First-principles data

formula; space group; case; method; remark; result
cubic Nb3Ga2C; P4132, #213; W at the Nb position, 1 in 12; rVV10; -; theoretical gap between filled and empty levels 0.000 eV
tetragonal Ag5InF8; I-4, #82; neutral vacancy on the Ag sublattice (4-fold site), 28-atom cell; DFT-HSE06; -; "theoretical gap between filled and empty levels 2.178 eV; net spin moment of the cell 1 μB; largest spin moment on one atom 0.620 μB"
α-diarsenic triselenide; -; Bi at the Se position (site 2 of 3), 1 in 24; rVV10; -; theoretical gap between filled and empty levels 0.146 eV
orthorhombic Mo2S3Se; Pmc21, #26; neutral vacancy on the S sublattice (site 2 of 3), 24-atom cell; rVV10; -; theoretical gap between filled and empty levels 0.182 eV
LaCrO4; P21/c; -; DFT-HSE06; -; "theoretical gap between filled and empty levels 2.293 eV; largest spin moment on one atom 0.820 μB"
tetragonal Sc4Rh5In; P4/mmm, #123; -; DFT-PBEsol; -; theoretical gap between filled and empty levels 0.000 eV
SrCa2Pt; Pnma; neutral Ca interstitial, 32-atom cell; DFT-HSE06; doubtful: the moment doesn't fit the electron count, so bands are partly filled on this k-mesh; "theoretical gap between filled and empty levels 0.000 eV; net spin moment of the cell 1.506 μB; largest spin moment on one atom 0.035 μB"
SnSiGe2; P-4m2; neutral Sn vacancy, 32-atom cell; DFT-HSE06; -; theoretical gap between filled and empty levels 0.000 eV